Simulation summary

GeSiN2O in Cm, -0.75% biaxial strain in the (100) plane by LDA => hole mass (harmonic mean over directions) 1.785 m_e
Sc$_4$Ga$_3$N$_7$ in Cm, constrained to the Sc$_4$In$_3$N$_7$ lattice by GGA-PBEsol => hole mass (harmonic mean over directions) 0.465 m_e
WMoSe4, sheet, +2% biaxial strain in its plane by SCAN => hole mass (harmonic mean over directions) 0.471 m_e
LaAlSc$_2$O$_6$ in P$\bar{3}$m1 by r²SCAN => hole mass (harmonic mean over directions) 1.278 m_e
rutile SnO2 in P42/mnm by LAK => hole mass (harmonic mean over directions) 1.501 m_e
Cd$_3$ZnS$_4$ in Cm, [100] axis strained uniaxially by -2.4% by optB88-vdW => hole mass (harmonic mean over directions) 0.374 m_e, energy relative to the unstrained cell 2.200 meV/atom, uniaxial stress, positive in tension -1.179 GPa
lithium niobite (LiNbO$_2$) in P6$_3$/mmc by LDA => hole mass (harmonic mean over directions) 0.610 m_e
Ti$_2$Si$_3$C$_5$ in R3m, (0001) plane strained biaxially by +1.2% by r²SCAN (remark: doubtful) => hole mass (harmonic mean over directions) 2.156 m_e
Ga$_2$AlSbAs$_2$ in Cm by MS2 => hole mass (harmonic mean over directions) 0.151 m_e
SnSSe in C2/m by r2SCAN+rVV10 => hole mass (harmonic mean over directions) 0.743 m_e
Cd$_3$Zn$_2$S$_3$Se$_2$ in Cm, [001] axis strained uniaxially by +2.25% by r²SCAN => hole mass (harmonic mean over directions) 0.334 m_e, energy relative to the unstrained cell 2.986 meV/atom, uniaxial stress, positive in tension 1.906 GPa
thortveitite-type indium disilicate, constrained to the Y$_2$Si$_2$O$_7$ lattice by SCAN (remark: doubtful) => hole mass (harmonic mean over directions) 4.289 m_e
In$_4$GaP$_5$ in Imm2 by LDA => hole mass (harmonic mean over directions) 0.128 m_e
SrMgCl4 in Cmc21 by PBEsol+D3(BJ) => hole mass (harmonic mean over directions) 2.774 m_e
SrAl$_2$ZrO$_6$ in R32, P = 6 GPa by GGA-PBE (remark: doubtful) => hole mass (harmonic mean over directions) 1.963 m_e
NaLiCr$_2$F$_8$ in Immm, +2.4% biaxial (100) strain at constant perpendicular cell length by GGA-PBEsol (remark: doubtful) => hole mass (harmonic mean over directions) 6.234 m_e